First-principles data

[HISS] (010)-oriented TaZr₃N₂ surface [Cmcm], 11.0 Å thick: calculated bandgap energy = 0.00 eV
[HSE06 hybrid DFT] fergusonite YNbO4 [C2/c], Ge substituting for O (4-fold site), 1 in 16: calculated maximum bandgap in the neighbourhood of the Fermi energy = 2.348 eV, calculated highest occupied to lowest unoccupied eigenvalue gap = 1.346 eV [experimental value: undoped YNbO4 (C2/c): optical gap = 4.4 eV (luminescence excitation spectrum)]
[r2SCAN+rVV10] Ga₈Ni₃CoBa₄ [Cm] (remark: doubtful: it includes the strain energy of another functional's geometry): mixing energy relative to BaNiGa₂ and BaCoGa₂ in the Cmcm structure = -0.647 meV per atom
[PBEsol+SOC] (110)-oriented rocksalt AmP surface, 10.0 Å thick: specific surface energy = 1.48 J m⁻²
[HSE12s] GaAu₄La₂Si₃ [C222], Al(Si) defect (4-fold site), site fraction 1/9: average DOS within approximately ±0.4 eV of the Fermi level = 0.278 states/eV per atom
[r2SCAN meta-GGA] VMoO5 [Cm], Se substituting for O (next to 1 Mo), 1 in 20: ΔE_sub = 3.49 eV
[r2SCAN meta-GGA] AlAu₂Zr₃ [Fd3̄m], Sc(Zr) defect, site fraction 1/12: ΔE_sub = -0.44 eV
[r2SCAN+D3(BJ)] ZrBrCl [R3m], 2D slab, layer count 2 (remark: doubtful): CBM depth below vacuum = 3.43 eV
[r2SCAN meta-GGA] Pb4SSe2Te [Cmmm]: length of lattice vector a = 8.777 Å, b lattice parameter = 12.43 Å, c = 4.397 Å
[r2SCAN meta-GGA] AlTi₃Mg₂S₈ [R3̄m]: length of lattice vector a = 7.263 Å, c = 18.09 Å
[r2SCAN meta-GGA] AlZnCoRh [F4̄3m]: length of lattice vector a = 5.826 Å
[HSE06 hybrid DFT] (100)-oriented Ga₄Ti₂La surface [I4/mmm], 13.7 Å thick: average DOS within approximately ±0.2 eV of the Fermi level = 0.728 states/eV per atom
[DFT (PBEsol)] Rh₃CoY₂B₄C₂ [C222]: average DOS within approximately ±0.4 eV of the Fermi level = 0.468 states/eV per atom, mixing energy relative to YRh₂B₂C and YCo₂B₂C in the I4/mmm structure = 7.935 meV per atom
[HSE06 hybrid DFT] Cu₂AsSe₂S [Cmc2₁] (remark: doubtful: it includes the strain energy of another functional's geometry): heat of formation = -0.17 eV/atom
[WC] (110)-oriented Cu₇Rh₃ surface [C2/m], 7.0 Å thick (remark: doubtful: it includes the strain energy of another functional's geometry): specific surface energy = 2.40 J m⁻²
[r2SCAN meta-GGA] NbRbCs₂OF₅ [I4mm] (remark: doubtful: the average over energy may be far from the value at the Fermi level itself, and can even change the other way): average DOS within approximately ±0.2 eV of the Fermi level = 0.552 states/eV per atom
[r2SCAN meta-GGA] LaPdCuSn2 [P21/m], (010) surface, 11.1 Å film: average DOS within approximately ±0.2 eV of the Fermi level = 0.517 states/eV per atom
[B3PW91] γ-Ta₂Ba₄O₉ [P6₃/m], Hf(Ba) defect (site 2 of 3), site fraction 1/8 (remark: doubtful: the moment doesn't fit the electron count, so bands are partly filled on this k-mesh): calculated maximum bandgap in the neighbourhood of the Fermi energy = 3.911 eV, calculated highest occupied to lowest unoccupied eigenvalue gap = 0.000 eV, total magnetization of the cell = 1.498 μB, max. atomic spin moment ms = 0.366 μB
[EAM (force field)] (110)-oriented AgMo₅ surface [C2/m], 7.7 Å thick: specific surface energy = 2.28 J m⁻²
[DFT (PBEsol)] ZrGeO₄ [I4₁/a], Zn(Ge) defect, site fraction 1/4: total magnetization of the cell = 2 μB, max. atomic spin moment ms = 0.269 μB
[HSE06 hybrid DFT] (110)-oriented Ti₃SiO surface [Cmcm], 11.9 Å thick: average DOS within approximately ±0.2 eV of the Fermi level = 0.359 states/eV per atom
[HSE06 hybrid DFT] (112̄0)-oriented GaCu₂NiSc₄ surface [R3̄m], 9.1 Å thick: calculated bandgap energy = 0.00 eV
[PET-OMAD-S (machine-learned potential)] AuCu₃Pd [Cm]: incompressibility = 163 GPa
[HSE06 hybrid DFT] W2RuIr4Cu [P3m1], (11-20) surface, 6.8 Å film: work function φ = 4.50 eV